Computed values

| compound | system | theory | remark | +1/0 trap level above the valence band edge of 4H-SiC [eV] | 0/-1 trap level above the valence band edge of 4H-SiC [eV] |
|---|---|---|---|---|---|
| hydrogen at an interstitial site near the interface of nitrided SiO$_{2}$ with the polar basal faces of 4H-SiC | 1.0 Å into the amorphous SiO2 from interface 2, the C face, (000-1), of 4H-SiC against nitrided SiO2, bonded to 1 O at charge +1, bonded to 1 O at charge -1 | r2SCAN meta-GGA | one site in one model; the H stays a proton, with its electrons on the stack's own atoms; the same calculation in HSE06 missed its lab check | 0.19 | 1.03 |